First-principles data

1. reaction RuCp2* → Ru(cyclo[CCHCHCHCH])(Cp)* + H* on Ru(10-15) precovered with 8.9 NH per nm², cell cross-section 1.69 nm^2: harmonic transition-state theory on r²SCAN+rVV10//rev-vdW-DF2 (remark: the same calculation in rev-vdW-DF2 missed its lab check on clean surfaces' barriers; may be too fast, as any rise to the separated fragments isn't counted) 200 °C forward rate constant, log10(k/s⁻¹) 7.2, 300 °C forward rate constant, log10(k/s⁻¹) 8.2, 400 °C forward rate constant, log10(k/s⁻¹) 8.8
2. Si DB with Si_2O backbonding near the HfSiO₄/Si(001) interface, 0.7 Å into the Si from interface 1, the upper (001) face of Si against HfSiO4, total charge 0, reaction: Si-H → bare Si + H in a nearby bond: HISS (remark: one path at one site in one model; the same calculation in HSE06 missed its lab check) barrier for the forward reaction 3.15 eV, backward barrier 0.93 eV, energy difference between final and initial states, E_f − Ei 2.22 eV